DFT results

We ran HSE06 on Mg8AlSb7F40 [P1] and found that its calculated band gap with SOC is 5.61 eV.
We ran r²SCAN on GdV2O4 [I41/amd] (remark: the magnetic order is undecided) and found that its net spin moment is 0.00 Bohr magnetons per atom.
When BaSrZr2O6 [P4/mmm] is calculated with G0W0 with the Bethe-Salpeter equation (from r2SCAN), the lowest G₀W₀-BSE excitation energy at Q = 0 is 5.37 eV and the calculated electron–hole binding energy counted in the optical gap E_opt is 0.35 eV.
We ran r²SCAN on Sr3Ag2Ge3 [Cmcm] and found that its formation enthalpy is -0.54 eV/atom.
When Zr2CdIn [Cmmm] is calculated with r²SCAN, the V/N is 21.6 A^3/atom.
We ran r2SCAN+rVV10 on AgZnInTe3 [C2221] and found that its calculated band gap is 0.82 eV.
When Nb2MnFe3 [P63/mmc] (double counting: fixed, kelvin: 600) is calculated with r2SCAN+DMFT at 600 K with a fixed double counting, the spectral weight on magnetic ions normalised to the total at the poorer edge of the DMFT energy gap, assigned 0 if there is no gap or a broad band sets it is 0.00 %.
When Sc3In2Te6 [C2/m] is calculated with r2SCAN+rVV10, the V/N is 30.8 A^3/atom.
We ran r²SCAN on a (1 1 0) slab of Mn2FeGa3 [Cmce] and found that its specific surface energy is 1.43 J m-2.
We ran the study of a defect (r2SCAN, against HSE06's band edges) on a Na interstitial in Cd5ZnO6 [C2/m] and found that its mid-gap defect formation energy in the most favourable chemical-potential limit is 0.86 eV and its interstitial formation energy at mid-gap (elemental reference) is -0.16 eV.
When Ca16CrMo15O48 [P-1] is calculated with r2SCAN+U, the largest atomic magnetic moment is 2.40 μ_B, the magnetization is 0.02 T and the magnetic energy difference ΔE = E_other − E_FM (lowest-energy other order) is -47 meV per magnetic atom.
We ran the study of doping limits (r2SCAN, against HSE06's band edges) on Ag2HgGeS4 [Pc] and found that its E_CBM − E_pin for n-type doping is 0.25 eV and its lowest Fermi level attainable by p-type doping, referenced to the VBM is 0.36 eV.
We ran r²SCAN on double perovskite La2ZnRhO6 and found that its G-modulus is 58 GPa and its modulus of elasticity in tension is 156 GPa.
When CuMgP2O7 [P-1] is calculated with r2SCAN+U+rVV10, the V/N is 10.6 A^3/atom.
We ran r²SCAN on the (21-32) surface of Lu5Si3C [P63/mcm] and found that its specific surface energy is 1.46 J m-2.
When HfTaGaC [P-3m1] is calculated with r²SCAN, the net spin moment is 0.00 Bohr magnetons per atom.
When TaCd8Zn7Si16P32 [I-4] is calculated with r²SCAN (remark: the magnetic order is undecided), the largest atomic magnetic moment is 0.37 μ_B, the magnetization is 0.01 T and the magnetic energy difference ΔE = E_other − E_FM (lowest-energy other order) is 0.0 meV per magnetic atom.
When Sc2O3 [R-3c] is calculated with DD-RSH-CAM, the calculated band gap is 7.48 eV. As measured, Sc2O3 (Ia-3) has a band gap of 5.9 eV (single crystal).
We ran HSE06 on CdAlSbS [R3m] and found that its calculated direct gap E_g^dir is 1.05 eV.
We ran r²SCAN on CrZr27Te26 [Amm2] and found that its net spin moment is 0.12 Bohr magnetons per atom.
We ran r²SCAN on NaPt3B [P6/mmm] and found that its G-modulus is 43 GPa and its modulus of elasticity in tension is 119 GPa.
We ran the study of adsorption in HSE06+D4 (starting from r2SCAN's structures) on a (0001) slab of α-Ga2O3 [R-3c] and found that its ΔE_F* (HSE06+D4) is 1.635 eV.
When Fe2Co2In [R-3m] is calculated with r²SCAN, the largest atomic magnetic moment is 2.98 μ_B, the magnetization is 1.62 T, the magnitude of the spin polarisation P at the Fermi energy is 48 % and the magnetic energy difference ΔE = E_other − E_FM (lowest-energy other order) is 108 meV per magnetic atom.
We ran r²SCAN on a (0 0 1) slab of Cs2Pd3S4 [Fmmm] and found that its ionization potential is 3.52 eV.
When a F atom occupying a Se lattice site in ordered Sb2Te1.5Se1.5 [Cm] is calculated with a hydrogen-like model (on r2SCAN+rVV10's band mass) (remark: a hydrogen-like estimate), the distance of the deepest charge transition level from the closer band edge, calculated with HSE06 is 0.00 eV and the E_C − E_D for F (HSE06) is 0.00 eV.
When Ca24Hf3RuO32 [Pm-3m] is calculated with PBE0, the V/N is 14.3 A^3/atom.
We ran HSE06 on CsTbZnSe3 [Cmcm] and found that its formation enthalpy is -1.61 eV/atom.
When a (1 2 0) slab of Zr3Ge [P42/n] is calculated with r2SCAN+rVV10, the specific surface energy is 1.99 J m-2.
When YTa7O19 [P-6c2] is calculated with evGW0, the calculated band gap is 5.30 eV.
When the neutral Te vacancy in ordered Mg0.75Zn0.25Te [P-43m] is calculated with r2SCAN+rVV10, the total magnetic moment change ΔM upon vacancy formation is 0.00 μ_B.
When YInTe3 [R3m] is calculated with r2SCAN+rVV10, the G-modulus is 16 GPa and the modulus of elasticity in tension is 40 GPa.
We ran r²SCAN on MnIr3 [P63/mmc] and found that its Fermi velocity (RMS average) is 2.32 10⁵ m/s, its a-axis plasma frequency is 2.74 eV, its b-axis plasma frequency is 2.74 eV and its plasma frequency ω_p along c is 3.74 eV.